First-principles data

With r2SCAN, we obtain for HoTiSi (space group P4/nmm) a shear modulus μ of 60.7 GPa, a modulus of elasticity of 151 GPa, a Poisson's ratio of 0.24, a ρ_calc of 6.57 g/cm^3, a bulk modulus −V(∂P/∂V) of 96.8 GPa and an A^U of 0.78.
With r2SCAN+rVV10, we obtain for TaTe3 (space group Cmcm) a shear modulus μ of 27.3 GPa, a modulus of elasticity of 67.3 GPa, a Poisson's ratio of 0.23, a ρ_calc of 8.71 g/cm^3, a bulk modulus −V(∂P/∂V) of 37.2 GPa and an A^U of 2.1.
Calculations on Ta6PtSb (space group Pm-3) with r2SCAN yield a shear modulus μ of 76.4 GPa, a modulus of elasticity of 205 GPa, a Poisson's ratio of 0.34, a ρ_calc of 16.3 g/cm^3, a bulk modulus −V(∂P/∂V) of 216 GPa and an A^U of 1.1.
With r2SCAN, we obtain for Y2Ni3IrP4 (space group P-4m2) a shear modulus μ of 58.6 GPa, a modulus of elasticity of 157 GPa, a Poisson's ratio of 0.34, a ρ_calc of 7.60 g/cm^3, a bulk modulus −V(∂P/∂V) of 164 GPa and an A^U of 1.1.
With r2SCAN, we obtain for Ti4Ni2C (space group Fd-3m) a shear modulus μ of 90.4 GPa, a modulus of elasticity of 233 GPa, a Poisson's ratio of 0.29, a ρ_calc of 5.83 g/cm^3, a bulk modulus −V(∂P/∂V) of 184 GPa and an A^U of 0.01.
Calculations on Sc4IrIn3 (space group P4/mmm) with r2SCAN yield a shear modulus μ of 47.9 GPa, a modulus of elasticity of 121 GPa, a Poisson's ratio of 0.26, a ρ_calc of 7.12 g/cm^3, a bulk modulus −V(∂P/∂V) of 83.1 GPa and an A^U of 0.53.
Calculations on Ni3PtTe8 (space group C2/m) with r2SCAN+rVV10 yield a shear modulus μ of 29.5 GPa, a modulus of elasticity of 75.1 GPa, a Poisson's ratio of 0.27, a ρ_calc of 8.28 g/cm^3, a bulk modulus −V(∂P/∂V) of 47.8 GPa and an A^U of 2.2.
Calculations on BaCa6Mg (space group R-3m) with r2SCAN yield a shear modulus μ of 6.3 GPa, a modulus of elasticity of 16.6 GPa, a Poisson's ratio of 0.33, a ρ_calc of 1.97 g/cm^3, a bulk modulus −V(∂P/∂V) of 15.8 GPa and an A^U of 10.
Calculations on SrAgGa2 (space group Cmcm) with r2SCAN yield a shear modulus μ of 32.3 GPa, a modulus of elasticity of 80.6 GPa, a Poisson's ratio of 0.25, a ρ_calc of 6.33 g/cm^3, a bulk modulus −V(∂P/∂V) of 52.6 GPa and an A^U of 0.20.
Calculations on BaCuGa3 (space group Cmcm) with r2SCAN yield a shear modulus μ of 31.1 GPa, a modulus of elasticity of 79.3 GPa, a Poisson's ratio of 0.28, a ρ_calc of 6.41 g/cm^3, a bulk modulus −V(∂P/∂V) of 58.9 GPa and an A^U of 1.5.
Calculations on WCr4Ga (space group F-43m) with r2SCAN yield a shear modulus μ of 108 GPa, a modulus of elasticity of 284 GPa, a Poisson's ratio of 0.31, a ρ_calc of 10.1 g/cm^3, a bulk modulus −V(∂P/∂V) of 251 GPa and an A^U of 0.04.
With r2SCAN, we obtain for Eu(SeO3)Cl (space group Pnma) a shear modulus μ of 16.4 GPa, a modulus of elasticity of 43.1 GPa, a Poisson's ratio of 0.31, a ρ_calc of 4.49 g/cm^3, a bulk modulus −V(∂P/∂V) of 31.1 GPa and an A^U of 8.0.
With r2SCAN, we obtain for SrAlRuO6 (space group P312) a shear modulus μ of 40.2 GPa, a modulus of elasticity of 106 GPa, a Poisson's ratio of 0.32, a ρ_calc of 4.43 g/cm^3, a bulk modulus −V(∂P/∂V) of 91.9 GPa and an A^U of 1.9.
With r2SCAN, we obtain for Cs2CO3 (space group P21/c) a shear modulus μ of 9.3 GPa, a modulus of elasticity of 24.4 GPa, a Poisson's ratio of 0.32, a ρ_calc of 4.26 g/cm^3, a bulk modulus −V(∂P/∂V) of 21.2 GPa and an A^U of 1.4. In experiments on Cs2CO3 (P21/c), the density is 4.24 g/cm³ (monoclinic, 298 K).
Calculations on Cs6OCl4 (space group R-3c) with r2SCAN+rVV10 yield a shear modulus μ of 8.6 GPa, a modulus of elasticity of 21.9 GPa, a Poisson's ratio of 0.27, a ρ_calc of 3.86 g/cm^3, a bulk modulus −V(∂P/∂V) of 15.6 GPa and an A^U of 0.15.
With r2SCAN+rVV10, we obtain for Ga4SnSb2Se (space group I-42m) a shear modulus μ of 31.3 GPa, a modulus of elasticity of 78.5 GPa, a Poisson's ratio of 0.25, a ρ_calc of 5.44 g/cm^3, a bulk modulus −V(∂P/∂V) of 53.3 GPa and an A^U of 0.51.
Calculations on BiMoS (space group C2/m) with r2SCAN+rVV10 yield a shear modulus μ of 37.9 GPa, a modulus of elasticity of 94.3 GPa, a Poisson's ratio of 0.24, a ρ_calc of 8.51 g/cm^3, a bulk modulus −V(∂P/∂V) of 55.3 GPa and an A^U of 1.6.
Calculations on Zr2CoGa8 (space group P4/mmm) with r2SCAN yield a shear modulus μ of 52.4 GPa, a modulus of elasticity of 136 GPa, a Poisson's ratio of 0.30, a ρ_calc of 7.41 g/cm^3, a bulk modulus −V(∂P/∂V) of 112 GPa and an A^U of 0.07.
With r2SCAN+U, we obtain for MgMnF4 (space group P21/c) a shear modulus μ of 39.9 GPa, a modulus of elasticity of 105 GPa, a Poisson's ratio of 0.32, a ρ_calc of 3.59 g/cm^3, a bulk modulus −V(∂P/∂V) of 95.4 GPa and an A^U of 1.9.
With r2SCAN+U, we obtain for CaNiP2O7 (space group P-1) a shear modulus μ of 39.6 GPa, a modulus of elasticity of 104 GPa, a Poisson's ratio of 0.31, a ρ_calc of 3.65 g/cm^3, a bulk modulus −V(∂P/∂V) of 89.3 GPa and an A^U of 2.1.
With r2SCAN+rVV10, we obtain for CsDyCdSe3 (space group Cmcm) a shear modulus μ of 18.4 GPa, a modulus of elasticity of 45.2 GPa, a Poisson's ratio of 0.23, a ρ_calc of 5.77 g/cm^3, a bulk modulus −V(∂P/∂V) of 26.1 GPa and an A^U of 0.92. Measurements on CsDyCdSe3 (Cmcm) find a density of 5.755 g/cm³ (orthorhombic, 153 K, X-ray density).
Calculations on VMoRh6 (space group P-6m2) with r2SCAN yield a shear modulus μ of 144 GPa, a modulus of elasticity of 371 GPa, a Poisson's ratio of 0.29, a ρ_calc of 11.6 g/cm^3, a bulk modulus −V(∂P/∂V) of 288 GPa and an A^U of 0.13.
Calculations on TaMoZn4 (space group F-43m) with r2SCAN yield a shear modulus μ of 110 GPa, a modulus of elasticity of 274 GPa, a Poisson's ratio of 0.24, a ρ_calc of 10.6 g/cm^3, a bulk modulus −V(∂P/∂V) of 178 GPa and an A^U of 0.02.
Calculations on NiGa2TeO6 (space group C2/c) with r2SCAN+U yield a shear modulus μ of 49.3 GPa, a modulus of elasticity of 130 GPa, a Poisson's ratio of 0.32, a ρ_calc of 5.91 g/cm^3, a bulk modulus −V(∂P/∂V) of 111 GPa and an A^U of 1.1.
With r2SCAN, we obtain for TbAuIn (space group P-62m) a shear modulus μ of 40.6 GPa, a modulus of elasticity of 106 GPa, a Poisson's ratio of 0.31, a ρ_calc of 11.4 g/cm^3, a bulk modulus −V(∂P/∂V) of 93.0 GPa and an A^U of 2.1.
Calculations on Si(NH3)2F4·2NH3 (space group Cmce) with r2SCAN+rVV10 yield a shear modulus μ of 6.2 GPa, a modulus of elasticity of 16.9 GPa, a Poisson's ratio of 0.37, a ρ_calc of 1.60 g/cm^3, a bulk modulus −V(∂P/∂V) of 20.0 GPa and an A^U of 0.74.
Calculations on Sr2LuRuO6 (space group P21/c) with r2SCAN yield a shear modulus μ of 78.6 GPa, a modulus of elasticity of 202 GPa, a Poisson's ratio of 0.28, a ρ_calc of 6.81 g/cm^3, a bulk modulus −V(∂P/∂V) of 156 GPa and an A^U of 0.21.
With r2SCAN, we obtain for MnFe3Co4 (space group Im-3m) a shear modulus μ of 125 GPa, a modulus of elasticity of 311 GPa, a Poisson's ratio of 0.25, a ρ_calc of 8.27 g/cm^3, a bulk modulus −V(∂P/∂V) of 203 GPa and an A^U of 0.32.
Calculations on SrLaPt (space group Pmmn) with r2SCAN+rVV10 yield a shear modulus μ of 14.2 GPa, a modulus of elasticity of 35.9 GPa, a Poisson's ratio of 0.27, a ρ_calc of 6.38 g/cm^3, a bulk modulus −V(∂P/∂V) of 21.9 GPa and an A^U of 1.2.
Calculations on Al4SnS7 (space group Pmn21) with r2SCAN yield a shear modulus μ of 19.5 GPa, a modulus of elasticity of 46.5 GPa, a Poisson's ratio of 0.19, a ρ_calc of 2.62 g/cm^3, a bulk modulus −V(∂P/∂V) of 24.9 GPa and an A^U of 0.37.
Calculations on Ba5Cd2Sb5F (space group Cmcm) with r2SCAN+rVV10 yield a shear modulus μ of 24.0 GPa, a modulus of elasticity of 59.4 GPa, a Poisson's ratio of 0.24, a ρ_calc of 5.80 g/cm^3, a bulk modulus −V(∂P/∂V) of 37.6 GPa and an A^U of 0.34.
With r2SCAN, we obtain for NaSmP4O12 (space group P21/c) a shear modulus μ of 36.4 GPa, a modulus of elasticity of 88.7 GPa, a Poisson's ratio of 0.22, a ρ_calc of 3.50 g/cm^3, a bulk modulus −V(∂P/∂V) of 52.1 GPa and an A^U of 0.37.